Relaxed structures from a DFT study of Ni at the Σ9 (114)[1-10] symmetric tilt grain boundary in fcc Cu

They can include metastable forms and reference structures, such as a clean host or a free molecule. Learned potentials proposed many of the starting structures, and made any amorphous part.

A bicrystal and its third vector (Cu215Ni), relaxed in r2SCAN:
216
Lattice="10.1135 0 0 5.0567 10.727 0.0028 0 0.0059 22.8995" pbc="T T T"
Cu 5.692 7.973 0.039
Cu 8.22 7.972 0.039
Cu 10.749 7.974 0.04
Cu 13.278 7.972 0.039
Cu 3.163 4.626 0.599
Cu 5.692 4.625 0.6
Cu 8.221 4.626 0.599
Cu 10.749 4.626 0.598
Cu 0.635 0.573 1.01
Cu 3.163 0.573 1.012
Cu 5.692 0.573 1.012
Cu 8.221 0.573 1.012
Cu 4.428 6.583 1.577
Cu 6.956 6.583 1.577
Cu 9.485 6.584 1.577
Cu 12.013 6.584 1.577
Cu 4.428 9.203 2.002
Cu 6.956 9.203 2.002
Cu 9.484 9.203 2.003
Cu 12.014 9.203 2.003
Cu 3.164 2.735 2.14
Cu 5.692 2.734 2.141
Cu 8.22 2.735 2.14
Cu 10.749 2.734 2.14
Cu 3.164 5.022 3.018
Cu 5.692 5.021 3.02
Cu 8.22 5.022 3.018
Cu 10.749 5.021 3.017
Cu 1.899 0.824 3.147
Cu 4.427 0.823 3.149
Cu 6.957 0.823 3.149
Cu 9.485 0.824 3.147
Cu 5.692 7.459 3.56
Cu 8.221 7.46 3.56
Cu 10.749 7.458 3.56
Cu 13.277 7.46 3.56
Cu 1.9 3.251 4.212
Cu 4.428 3.251 4.215
Cu 6.957 3.251 4.215
Cu 9.485 3.251 4.212
Cu 5.692 9.753 4.29
Cu 8.218 9.754 4.293
Cu 10.749 9.751 4.288
Cu 13.28 9.753 4.293
Cu 4.428 5.733 5.028
Cu 6.957 5.733 5.028
Cu 9.485 5.73 5.026
Cu 12.012 5.73 5.026
Cu 3.161 1.399 5.229
Cu 5.692 1.398 5.228
Cu 8.223 1.4 5.229
Cu 10.749 1.4 5.227
Cu 4.428 8.045 5.726
Cu 6.956 8.045 5.726
Cu 9.484 8.041 5.726
Cu 12.013 8.041 5.726
Cu 3.162 3.955 6.225
Cu 5.692 3.958 6.225
Cu 8.223 3.955 6.225
Cu 10.749 3.953 6.224
Cu 6.948 10.356 6.436
Cu 9.483 10.351 6.426
Cu 12.015 10.351 6.426
Cu 14.55 10.356 6.436
Cu 1.894 2.098 7.242
Cu 4.427 2.106 7.237
Cu 6.958 2.106 7.237
Cu 9.49 2.098 7.242
Cu 3.163 6.334 7.164
Cu 5.692 6.338 7.165
Cu 8.221 6.334 7.164
Cu 10.749 6.332 7.163
Cu 5.692 8.64 7.888
Cu 8.22 8.627 7.892
Cu 10.749 8.627 7.891
Cu 13.278 8.627 7.892
Cu 4.427 4.538 8.302
Cu 6.957 4.538 8.302
Cu 9.486 4.534 8.303
Cu 12.012 4.534 8.303
Ni 0.635 0.343 8.435
Cu 3.152 0.34 8.43
Cu 5.692 0.34 8.429
Cu 8.232 0.34 8.431
Cu 3.164 2.626 9.307
Cu 5.692 2.627 9.307
Cu 8.22 2.626 9.307
Cu 10.749 2.616 9.304
Cu 4.428 6.888 9.449
Cu 6.956 6.888 9.449
Cu 9.484 6.886 9.449
Cu 12.014 6.886 9.449
Cu 6.949 9.513 9.864
Cu 9.482 9.51 9.869
Cu 12.015 9.51 9.869
Cu 14.549 9.513 9.864
Cu 3.163 4.786 10.438
Cu 5.692 4.788 10.437
Cu 8.221 4.786 10.438
Cu 10.749 4.785 10.436
Cu 0.635 0.736 10.836
Cu 3.163 0.736 10.847
Cu 5.692 0.737 10.848
Cu 8.221 0.736 10.847
Cu 5.692 8.124 11.408
Cu 8.219 8.124 11.406
Cu 10.749 8.124 11.408
Cu 13.279 8.124 11.406
Cu 1.898 2.749 11.486
Cu 4.427 2.75 11.488
Cu 6.957 2.75 11.488
Cu 9.486 2.749 11.486
Cu 4.428 6.107 12.042
Cu 6.957 6.107 12.042
Cu 9.486 6.107 12.041
Cu 12.012 6.107 12.041
Cu 6.954 10.161 12.459
Cu 9.484 10.159 12.461
Cu 12.013 10.159 12.461
Cu 14.543 10.161 12.459
Cu 3.163 4.147 13.019
Cu 5.692 4.147 13.02
Cu 8.221 4.147 13.019
Cu 10.749 4.146 13.021
Cu 3.163 1.528 13.449
Cu 8.222 1.528 13.449
Cu 10.749 1.526 13.449
Cu 5.692 1.528 13.452
Cu 4.428 7.998 13.586
Cu 6.956 7.998 13.586
Cu 9.485 7.996 13.586
Cu 12.013 7.996 13.586
Cu 4.427 5.71 14.46
Cu 6.957 5.71 14.46
Cu 9.485 5.71 14.461
Cu 12.013 5.71 14.461
Cu 5.692 9.908 14.596
Cu 8.22 9.907 14.596
Cu 10.749 9.906 14.597
Cu 13.278 9.907 14.596
Cu 1.9 3.272 15.005
Cu 4.427 3.273 15.004
Cu 6.957 3.273 15.004
Cu 9.484 3.272 15.005
Cu 1.9 0.979 15.737
Cu 4.427 0.979 15.735
Cu 6.957 0.979 15.735
Cu 9.485 0.979 15.737
Cu 5.692 7.478 15.658
Cu 8.22 7.479 15.658
Cu 10.749 7.478 15.659
Cu 13.277 7.479 15.658
Cu 3.163 5 16.471
Cu 5.692 5 16.47
Cu 8.221 5 16.471
Cu 10.749 5 16.471
Cu 4.428 9.33 16.675
Cu 6.956 9.33 16.675
Cu 9.484 9.33 16.675
Cu 12.013 9.33 16.675
Cu 3.164 2.69 17.173
Cu 5.692 2.689 17.172
Cu 8.22 2.69 17.173
Cu 10.749 2.69 17.172
Cu 4.428 6.775 17.67
Cu 6.956 6.775 17.67
Cu 9.484 6.775 17.671
Cu 12.013 6.775 17.671
Cu 0.635 0.379 17.874
Cu 3.164 0.379 17.874
Cu 5.692 0.379 17.873
Cu 8.22 0.379 17.874
Cu 4.428 4.4 18.609
Cu 6.956 4.4 18.609
Cu 9.485 4.4 18.61
Cu 12.013 4.4 18.61
Cu 5.692 8.626 18.687
Cu 8.22 8.626 18.686
Cu 10.749 8.626 18.687
Cu 13.277 8.626 18.686
Cu 1.899 2.106 19.339
Cu 4.428 2.106 19.34
Cu 6.956 2.106 19.34
Cu 9.485 2.106 19.339
Cu 5.692 6.198 19.75
Cu 3.164 6.198 19.75
Cu 8.22 6.198 19.75
Cu 10.749 6.199 19.751
Cu 6.956 10.396 19.883
Cu 9.485 10.396 19.883
Cu 12.013 10.395 19.883
Cu 14.541 10.396 19.883
Cu 4.428 8.109 20.759
Cu 6.956 8.109 20.759
Cu 9.484 8.109 20.76
Cu 12.013 8.109 20.76
Cu 3.163 3.851 20.897
Cu 5.692 3.85 20.897
Cu 8.221 3.85 20.897
Cu 10.749 3.851 20.898
Cu 0.635 1.232 21.323
Cu 3.163 1.232 21.323
Cu 5.692 1.231 21.325
Cu 8.221 1.232 21.323
Cu 4.428 5.947 21.887
Cu 6.956 5.947 21.887
Cu 9.484 5.947 21.887
Cu 12.013 5.947 21.887
Cu 6.956 10 22.301
Cu 9.484 10 22.302
Cu 12.013 10 22.302
Cu 14.541 10 22.301
Cu 1.9 2.623 22.86
Cu 4.428 2.623 22.86
Cu 6.956 2.623 22.86
Cu 9.485 2.623 22.86

A bicrystal and its third vector (Cu53Ni), relaxed in r2SCAN:
54
Lattice="2.5284 0 0 0 10.727 0.0141 0 0.0302 22.8944" pbc="T T T"
Cu 0.634 7.97 0.042
Cu 0.634 4.629 0.607
Cu 0.634 0.575 1.016
Cu 1.898 6.586 1.585
Cu 1.898 9.205 2.009
Cu 0.633 2.738 2.149
Cu 0.633 5.026 3.029
Cu 1.897 0.826 3.153
Cu 0.634 7.467 3.568
Cu 1.897 3.256 4.223
Cu 0.633 9.761 4.306
Cu 1.897 5.737 5.038
Cu 0.633 1.402 5.234
Cu 1.898 8.053 5.734
Cu 0.633 3.957 6.237
Cu 1.898 10.366 6.454
Cu 1.897 2.097 7.248
Cu 0.633 6.35 7.172
Cu 0.633 8.651 7.892
Cu 1.897 4.553 8.307
Ni 0.633 0.361 8.424
Cu 0.633 2.638 9.296
Cu 1.897 6.915 9.45
Cu 1.898 9.554 9.844
Cu 0.633 4.805 10.436
Cu 0.634 0.76 10.822
Cu 0.633 8.172 11.395
Cu 1.898 2.769 11.477
Cu 1.897 6.15 12.025
Cu 1.898 10.205 12.453
Cu 0.633 4.183 13.003
Cu 0.634 1.564 13.442
Cu 1.898 8.038 13.574
Cu 1.898 5.749 14.445
Cu 0.634 9.947 14.589
Cu 1.898 3.312 14.992
Cu 0.634 7.519 15.648
Cu 1.898 1.021 15.731
Cu 0.634 5.043 16.459
Cu 1.898 9.371 16.669
Cu 0.634 2.733 17.166
Cu 1.898 6.819 17.664
Cu 0.634 0.421 17.871
Cu 1.898 4.445 18.604
Cu 0.634 8.67 18.684
Cu 1.898 2.152 19.336
Cu 0.634 6.243 19.747
Cu 1.898 10.441 19.882
Cu 1.898 8.155 20.758
Cu 0.634 3.895 20.894
Cu 0.634 1.28 21.323
Cu 1.898 5.99 21.884
Cu 1.899 10.047 22.302
Cu 1.898 2.673 22.863
